HSE06 on r2SCAN+rVV10 geometries run on tetragonal (P42/nmc) Hf0.5Zr0.5O2:Ba with Ba at a cation-site fraction of 3.12% and compensating V_O at an O-site fraction of 1.56%, in-plane lattice fixed to the polar phase's (001) plane at +1% biaxial strain, most stable orientation of this phase, one Zr16Hf15BaO63 special quasirandom structure (remark: not checked against measurements; the tetragonal cell is distorted, and is tetragonal only on average) finished: highest occupied level relative to that of the polar Pca2_1 film, aligned at the anions = -0.06 eV, anion-aligned conduction band edge, with the polar Pca21 film's conduction band edge as zero = 0.34 eV
HISS run on an As dangling bond (backed by two Ga and one As) with added OH near the interface of Al2O3 on As-terminated GaAs(001), 1.2 Å into the GaAs from interface 2, the lower As-terminated (001) face of GaAs against Al2O3 (remark: one site in one model; a metastable level in HSE06; a lower structure may be missing; the passivant also bonds to other atoms; a nearby site is lower; a lower state of another sort isn't counted; the same calculation in HSE06 missed its lab check) finished: thermodynamic charge transition level ε(0/-1) referenced to the GaAs valence band maximum = 1.47 eV
r2SCAN meta-GGA run on tetragonal NbAl3 (niobium trialuminide) (I4/mmm), N trapped at a vacancy of Al, energetically preferred site on the Al sublattice (remark: not checked against measurements) finished: common logarithm of the vacancy content per matrix atom that puts half of the N in N–vacancy complexes at 100 °C = -19.3, common logarithm of the vacancy content per matrix atom that puts half of the N in N–vacancy complexes at 400 °C = -11.1, common logarithm of the vacancy content per matrix atom that puts half of the N in N–vacancy complexes at 800 °C = -7.3
TASK on r2SCAN+rVV10 geometries run on S-site-doped 2H-WS2 (P63/mmc) with an atomic ratio I/(S + I) of 2.08% (7.7×10²⁰ cm⁻³), bulk layered host at its undoped r2SCAN+rVV10 lattice constants, regularly spaced neutral dopants, without spin-orbit effects (remark: not checked against measurements; its carriers are neither clearly free nor bound) finished: I character of the CBM = 2.6 %, CBM spin splitting (minority − majority) = 0.016 eV
r2SCAN meta-GGA run on cubic yttrium oxide, interstitial vanadium diffusion, path: the lowest for long-range travel, charge +2 (remark: the supercell may bias an open shell's anisotropy; not checked against measurements) finished: migration energy E_m at ΔV/V_0 = -1.5% (hydrostatic) = 2.479 eV, migration energy E_m at ΔV/V_0 = +1.5% (hydrostatic) = 2.339 eV, lowest migration barrier over all orientations under -2% biaxial strain in the (001) plane = 2.408 eV, lowest migration barrier over all orientations under +2% biaxial strain in the (001) plane = 2.227 eV, activation energy for migration in the most favorable orientation, uniaxially stressed along [110] to -1% strain = 2.373 eV, activation energy for migration in the most favorable orientation, uniaxially stressed along [110] to +1% strain = 2.355 eV
PBEsol on HSE06 geometries run on rutile germanium dioxide, copper at the germanium position, charge 0, spin 3/2, about Cs symmetry, nucleus: O with 2 Ge at 1.82 to 1.87 Å and 1 Cu at 1.94 Å, 1.94 Å from the atom with the most spin (remark: not a gapped ground state in this method) finished: isotropic part of the ¹⁷O hyperfine tensor = -20.3 MHz, ¹⁷O dipolar hyperfine coupling T (A∥ = a_iso + 2T) = -6.98 MHz, ¹⁷O quadrupole coupling constant = 7.60 MHz, Voronoi spin population of the atom = 0.167 electrons
harmonic transition-state theory on optB88-vdW//rev-vdW-DF2 run on Ru(cymene)(chd)* ⟶ Ru(cyclo[C(CH(CH3)2)CHCHC(CH2)CHCH])(chd)* + H* over ruthenium(0001) with a preadsorbed CO density of 5.7 nm⁻², 1.59 nm² cell, chd: 1,3-cyclohexadiene, cymene: p-cymene (remark: the same calculation in rev-vdW-DF2 missed its lab check on clean surfaces' barriers; any barrier to entering the layer is left out; may be too fast, as any rise to the separated fragments isn't counted) finished: log10(s_r) at 300 °C, with s_r the reactive sticking coefficient without blocking by the layer = 0.0
r2SCAN on HSE06 geometries run on monoclinic zirconia (P2_1/c), complex formed by lanthanum at the zirconium position and nitrogen at the oxygen position, charge +3, spin 1/2, on the O site with 3 Zr at a mean 2.09 Å, about C1 symmetry, nucleus: Zr with 7 O at 2.04 to 2.31 Å, 3.08 Å from the atom with the most spin finished: C_Q(⁹¹Zr) = -35.0 MHz, Voronoi spin population of the atom = 0.011 electrons
r2SCAN meta-GGA run on amorphous In-Ga-Zn oxide (In:Ga:Zn = 10:1:1), O atom (bonded to 3 In at 2.07 to 2.15 Å), defect-free, quenched sample 5 (remark: such values missed their lab check; a learned potential made the glass) finished: ¹⁷O quadrupolar coupling constant C_Q = 5.02 MHz, η (EFG) = 0.16
HSE06 hybrid DFT run on interstitial O near the interface of amorphous Al2O3 on amorphous In3GaZn2O8, 6.2 Å into the amorphous In3GaZn2O8 from interface 2, bonded to 1 In + 2 O at charge +2, bonded to 2 In + 1 Zn at charge -2, Fermi level at the VBM of amorphous In3GaZn2O8, against O2 molecules (remark: one site in one model; not converged with the cell's size; not checked against measurements) finished: formation energy for a defect charge of +2 = -1.55 eV
r2SCAN meta-GGA run on TiN(001)–amorphous SiO2–TiN(001) junction with O added at an areal density of 1.7 nm⁻², O atom (bonded to 1 Si at 1.59 Å and 1 Ti at 1.88 Å with an angle of 148°; 3.2 Å from the defect's centre; 2.1 Å into the amorphous SiO2 from the electrode's outer plane) at O on N's site (in the electrode's outer plane) in a stack (remark: one small model of the interface) finished: q_Bader(O) in the ground state = -1.47 e, electron accumulation on the atom upon its core ionization, counted over bands within approx. 1 eV of the Fermi level = -0.01
r2SCAN meta-GGA run on amorphous ternary oxide containing indium and zinc in a mole ratio of 2 to 1, In atom (bonded to 6 O; 2.77 Å from the defect) at interstitial H (charge -1; as a hydroxyl; nearest metals Zn at 2.4 Å, In at 2.8 Å, In at 2.9 Å, In at 3.0 Å and In at 3.1 Å) (remark: such values missed their lab check, which had only other elements; a learned potential made the glass; metals trap two of the electrons, and in HSE06 such forms are almost never as stable as charge +1; the sign means little, as η is near 1) finished: indium-115 quadrupolar coupling C_Q = 289 MHz, η (EFG) = 0.95
RPBE run on Mn at the Σ13 (510) symmetric tilt grain boundary about [001] in bcc Mo, one segregated atom for every 0.76 nm² of boundary (remark: the same calculation in r2SCAN missed its lab check) finished: segregation energy at the preferred site with respect to the substitutional position in bulk Mo (negative = exothermic) = -0.53 eV
r2SCAN+rVV10 run on chlorinated α-Al2O3(0001) surface: 5.1 terminal Cl per nm², 5.1 bridging OH per nm², reaction O-H* + ZrCl4 → O-ZrCl3* + HCl (first ligand exchange), in-plane supercell area of 1.37 nm² (remark: not checked against measurements; includes a rearrangement after desorption) finished: gaseous product desorption energy = -0.25 eV
GGA-PBEsol run on α-cristobalite SiO2(101) with 4.9 single silanols per nm², band of the Si-O stretch of O bonded to Si and Zr (one mode per cell) at the reacting site before the step Zr-O-H* + HfCl4 → Zr-O-HfCl3* + HCl (earlier: ZrCl4 binds at O-H and loses Cl as HCl, then H2O replaces the grafted group's Cl with OH, releasing HCl (three times)), 1.6 nm² cell (remark: not checked against measurements; rough, from few k-points) finished: integrated IR absorption intensity per cell, summed over both in-plane polarisations = 80 km/mol
r2SCAN meta-GGA run on cubic W (tungsten) (Im-3m), vacancy-assisted rhodium migration, W-site substitutional–vacancy pair, vacancy also on the W site finished: rhodium Bader net charge in the minimum-energy state = -0.82 e, μ(Rh) in the lowest-energy state = 0 μ_B, defect-induced volume change upon relaxation, lowest-energy state = -7.2 Å3, d_min(Rh-W) in the lowest-energy configuration = 2.74 Å
HSE06 hybrid DFT run on hexagonal lanthanum oxide (P-3m1), complex formed by nitrogen at the oxygen position and the lanthanum vacancy, charge -3, spin 1/2, on the O site with 6 La at a mean 2.73 Å, about C1 symmetry, nucleus: O with 4 La at 2.35 to 2.46 Å, 4.32 Å from the atom with the most spin finished: isotropic part of the ¹⁷O hyperfine tensor = -0.67 MHz, ¹⁷O dipolar hyperfine coupling T (A∥ = a_iso + 2T) = -0.50 MHz, ¹⁷O quadrupole coupling constant = -0.54 MHz, quadrupole asymmetry parameter = 0.11, Voronoi spin population of the atom = 0.003 electrons, p-orbital spin population in the atom's PAW sphere = 0.002 electrons
PBE0-D3(BJ)/SMD//B3LYP-D4 with no outer waters run on 1:1 reaction of aqueous [MoO4]²⁻ with dissolved C6H6O3 yielding [MoO3(C6H5O3)(OH)]²⁻, ligand, in any protonation state: maltolate (remark: not checked against measurements, and ωB97M-V/SMD's mean absolute error on binding constants is 9.3 log units) finished: common logarithm of the reaction equilibrium constant at 25 °C = -7.7
optB88-vdW//rev-vdW-DF2 run on TiCl4 adsorbed on Al-terminated Al3Ti(110) precovered with 17.1 H per nm², in-plane cell area 1.4 nm² (remark: the same calculation in rev-vdW-DF2 missed its lab check on clean surfaces; an adsorbed state may be short-lived; the search may have missed a lower arrangement of the layer) finished: binding energy to the surface (negative if bound) = -1.44 eV
harmonic transition-state theory on RPBE//rev-vdW-DF2 run on the reaction Si3H8* → SiH3SiH2SiH2* + H* on Si-terminated TaSi2(10-12) precovered with 9.2 Cl per nm², 1.53 nm² cell (remark: the layer has a lower arrangement that the search missed; the surface itself rearranges; the layer rearranges into a higher form than its reference, and a lower one may exist; may include a further rebuilding of the surface; the layer is metastable; getting through the layer probably has a higher barrier) finished: log10(s_r) at 300 °C, with s_r the reactive sticking coefficient without blocking by the layer = -26.0
r2SCAN meta-GGA run on low-density amorphous InGaZnO4 (5.24 g/cm³), O atom (bonded to 3 In; 3.69 Å from the defect) at interstitial H (charge +1; as a hydroxyl; nearest metals Zn at 2.5 Å, In at 2.7 Å, Zn at 3.0 Å, Zn at 3.1 Å and Ga at 3.4 Å) (remark: not checked against measurements; a learned potential made the glass; includes a lasting rearrangement of the glass; without the cell's charged background, about 0.2 eV higher per unit of positive charge; with the core hole its sign may differ) finished: initial-state O 1s core-level binding energy shift relative to the O average in the defect-free film = -0.07 eV, O 1s BE shift (initial state only, same atom, defective minus pristine) = 0.00 eV
optB86b-vdW on r2SCAN geometries run on cubic TiC (titanium carbide) (Fm-3m), vacancy-assisted rhodium migration, C-site substitutional–vacancy pair, vacancy also on the C site (remark: not checked against measurements; activation energies built on it missed their lab check) finished: E_m (3D) = 2.57 eV, highest saddle-point energy for solute jumps, relative to the most stable solute–vacancy pair = 2.57 eV
rev-vdW-DF2 run on the reaction Co(iPr-dad)2* → Co(iPr-dad)* + iPr-dad* on Co/Si-terminated CoSi(100) precovered with 2.6 CH3 per nm², 1.56 nm² cell, iPr-dad: 1,4-diisopropyl-1,4-diazabutadiene (remark: this method missed its lab check on clean surfaces' barriers; the program warned about an electronic state; no saddle, and the path may rise further) finished: activation energy along the proposed path, from the adsorbed reactant = 1.73 eV
ωB97M-V/C-PCM//B3LYP-D4 with no outer waters run on reaction [Cr(C2H4NO2)(H2O)4]²⁺ + C2H4NO2⁻ ⇌ [Cr(C2H4NO2)2(H2O)2]⁺ + 2 H2O in aqueous solution, ligand, in any protonation state: glycinate (remark: the same calculation in ωB97M-V/SMD missed its lab check) finished: binding constant expressed as log10 K at 25 °C = 26.4